DFT results

At the r2SCAN level, the stannic oxide(001) surface (space group Fd-3m, no. 227) (thickness t = 6.7 Å) shows an EA of 4.88 eV. In the lab, SnO2 (P42/mnm) shows an electron affinity of 4.8 eV.
At the MGGAC level, a neutral vacancy on the Sb sublattice (VSb) (5-fold site) in La2Pd4AgSb3 (space group P-4m2, no. 115) (periodic cell with 30 atoms) shows an electronic DOS in a window of about ±0.4 eV centered on the Fermi energy of 0.449 states/eV per atom.
At the LDA level, Ir2Co4Pt (space group Imm2, no. 44) shows a total magnetic moment per atom of 0.64 μ_B/atom.
At the PBEsol level, a neutral vacancy on the S sublattice (VS) (next to 4 In) in MnSnIn4S8 (space group R3m, no. 160) (28 atoms per supercell, pure elements as reference) (remark: not the ground state) shows an energy of formation of 1.45 eV.
At the r2SCAN level, neutral Cr on the Ga site (CrGa) in NbCr4Ga (space group F-43m, no. 216) (periodic cell with 24 atoms) shows an electronic DOS in a window of about ±0.4 eV centered on the Fermi energy of 0.696 states/eV per atom, a spin polarization near the Fermi level of 14.28 %, a M_tot per cell of 2.231 Bohr magnetons and a largest local magnetic moment (spin contribution) of 2.733 Bohr magnetons.
According to vdW-DF2, CaMgCu (space group Pbcm, no. 57) has an electronic DOS in a window of about ±0.4 eV centered on the Fermi energy of 0.544 states/eV per atom.
According to LDA, Ag incorporated on the Zn sublattice (AgZn) in SrZn2P2 (space group I4/mmm, no. 139) (substitution level 1/10) has a calculated HOMO-LUMO gap of 0.000 eV.
At the r2SCAN level, Bi substituting for Mn in B2 MnPd (space group Pm-3m) (1 in 16) shows an electronic DOS in a window of about ±0.4 eV centered on the Fermi energy of 0.473 states/eV per atom, a spin polarization near the Fermi level of -2.00 %, a M_tot per cell of 3.98 Bohr magnetons and a largest local magnetic moment (spin contribution) of 4.318 Bohr magnetons.
According to PBEsol, the TiTaNb2N4(110) surface (space group P4mm, no. 99) (thickness t = 8.6 Å) has an electronic DOS in a window of about ±0.2 eV centered on the Fermi energy of 0.434 states/eV per atom.
According to PBEsol, a neutral vacancy on the Ag sublattice (VAg) in AgZnIn (space group P3m1, no. 156) (periodic cell with 27 atoms) (remark: doubtful) has an electronic DOS in a window of about ±0.4 eV centered on the Fermi energy of 0.325 states/eV per atom.
According to PBEsol, neutral Mo on the Nb site (MoNb) in Nb2MoCu (space group P4/mmm, no. 123) (32 atoms per supercell, pure elements as reference) has an energy of formation of 0.39 eV.
According to PBEsol, the vacancy-ordered double perovskite cesium tin(IV) bromide(111) surface (thickness t = 6.2 Å) has an EA of 4.53 eV.
At the rev-vdW-DF2 level, Hg incorporated on the Cd sublattice (HgCd) in a sheet of cadmium(II) iodide (substitution level 1/12) shows an ionization potential of 6.48 eV.
At the LDA level, the LaNiGe2(001) surface (space group Cmcm, no. 63) (thickness t = 4.2 Å) (remark: doubtful: it includes the strain energy of another functional's geometry) shows a surface energy σ of 1.41 J/m^2.
At the HSE06 level, AgInSeTe (space group Cc, no. 9) shows a volume per atom of 31.1 A^3/atom.
According to rev-vdW-DF2, the Ti3CuAl2(001) surface (space group P2/m, no. 10) (thickness t = 6.8 Å) has a work function φ of 4.28 eV.
According to r2SCAN, BaLa2Co (space group R3m, no. 160) has a K0 of 20 GPa.
At the HSE06 level, the (11-20) surface of Nb4AgSnC2 (space group P-6m2) (7.9 Å film) (remark: doubtful: it includes the strain energy of another functional's geometry) shows a surface energy σ of 2.20 J/m^2.
At the r2SCAN+rVV10 level, Al incorporated on the Cu sublattice (AlCu) in CuPbF6 (space group P-1, no. 2) (substitution level 1/4) shows a M_tot per cell of 2 Bohr magnetons and a largest local magnetic moment (spin contribution) of 0.770 Bohr magnetons.
According to r2SCAN, Ag substituting for Nb in NbPt2 (space group Immm) (1 in 9) has an a of 2.822 Å, a cell parameter along the b axis of 3.950 Å, a unit cell dimension c of 8.526 Å, an average distance from the dopant site to its 12 nearest neighbors of 2.830 Å and a ΔV/V (per-atom volumes) of 0.146 %.
According to PBEsol+SOC, the CoPtCu2(100) surface (space group I4/mmm, no. 139) (thickness t = 3.6 Å) has a work function φ of 4.92 eV.
According to r2SCAN+SOC, neutral Pt on the Au site (PtAu) (site 2 of 2) in PtAu2Zn (space group I-4m2, no. 119) (periodic cell with 32 atoms) has an electronic DOS in a window of about ±0.4 eV centered on the Fermi energy of 0.293 states/eV per atom.
According to HSE12, the CoPt2Pd(11-20) surface (space group R-3m, no. 166) (thickness t = 4.1 Å) has an electronic DOS in a window of about ±0.2 eV centered on the Fermi energy of 0.222 states/eV per atom, a spin polarization near the Fermi level of 14.04 % and a largest local magnetic moment (spin contribution) of 2.522 Bohr magnetons.
According to MVS, BaAu3Bi3 (space group P6_3/m, no. 176) has an electronic DOS in a window of about ±0.4 eV centered on the Fermi energy of 0.355 states/eV per atom.